DFT results

1. dissociation of adsorbed CHCHO into adsorbed CHCO and H on Rh(100): harmonic transition-state theory on r2SCAN+rVV10//rev-vdW-DF2 (remark: the same calculation in rev-vdW-DF2 missed its lab check on barriers) log10 of the forward rate constant in s⁻¹ (200 °C) 7.5, log10 of the forward rate constant in s⁻¹ (300 °C) 8.5, log10 of the forward rate constant in s⁻¹ (400 °C) 9.2, log10 of the backward rate constant in s⁻¹ (300 °C, per site at unit coverages) 5.2
2. monoclinic HfO2 (P21/c), Al on Hf's site next to interstitial Li, charge +1, spin 1/2, about C1 symmetry, nucleus: O with 3 Hf at 2.05 to 2.12 Å, 4.93 Å from the atom with the most spin: hybrid DFT (HSE06) principal ¹⁷O hyperfine value (smallest in size) -0.27 MHz, principal ¹⁷O hyperfine value (middle in size) -0.36 MHz, principal ¹⁷O hyperfine value (largest in size) -7.45 MHz, core-polarization part of the isotropic ¹⁷O hyperfine coupling 1.82 MHz